DFT results

1. ordered SrMgPtSi$_{1.5}$Ge$_{0.5}$ (space group C2, no. 5): OFR2 ΔH$_{f}$ -0.7 eV/atom
2. Ge$_{2}$Sn$_{3}$Si$_{2}$C (space group Amm2, no. 38): PBEsol+SOC (remark: doubtful: it includes the strain energy of another functional's geometry) ΔH$_{f}$ 0.5 eV/atom
3. ordered Ga$_{0.375}$Al$_{0.625}$As$_{0.5}$P$_{0.5}$ (space group R3m, no. 160): DFT (r2SCAN) ΔH$_{f}$ -0.6 eV/atom
4. CuYP (space group P$\bar{6}$2m, no. 189): r²SCAN+SOC ΔH$_{f}$ -0.9 eV/atom
5. InTi2Mo (space group P4/mmm): vdW-DF3-opt2 ΔH$_{f}$ -0.3 eV/atom
6. stannite Cu2CdSnSe4 (space group I-42m): hybrid DFT (HSE06) ΔH$_{f}$ -0.5 eV/atom
7. Mo$_{2}$Si (space group P$\bar{3}$1m, no. 162): TM ΔH$_{f}$ 0.3 eV/atom
8. GaTa$_{2}$C (space group R3m, no. 160): PET-OMat-S (machine-learned potential) ΔH$_{f}$ -0.5 eV/atom
9. Ir$_{2}$Nb$_{2}$Ca (space group I4/mmm, no. 139): hybrid DFT (HSE06) ΔH$_{f}$ -0.6 eV/atom
10. ordered Ba$_{0.5}$Sr$_{0.5}$Mg$_{2}$ (space group F$\bar{4}$3m, no. 216): mBEEF ΔH$_{f}$ -0.1 eV/atom
11. RhNiMo$_{2}$ (space group Cmmm, no. 65): SCAN ΔH$_{f}$ -0.1 eV/atom
12. SbTeSe (space group C2/m, no. 12): rSCAN (remark: doubtful: it includes the strain energy of another functional's geometry) ΔH$_{f}$ -0.1 eV/atom
13. MgSc$_{2}$ (space group Cmcm, no. 63): DFT-PBEsol ΔH$_{f}$ 0.0 eV/atom
14. NbWTiC3 (space group P3m1): PET-MAD-S 1.6 (machine-learned potential) ΔH$_{f}$ -0.1 eV/atom
15. MoTiGe$_{2}$Si$_{2}$ (space group C2, no. 5): DFT (LDA) (remark: doubtful: it includes the strain energy of another functional's geometry) ΔH$_{f}$ -0.4 eV/atom
16. ordered In$_{0.875}$Al$_{0.125}$ (space group P$\bar{6}$m2, no. 187): MS0 (remark: doubtful: it includes the strain energy of another functional's geometry) ΔH$_{f}$ 0.1 eV/atom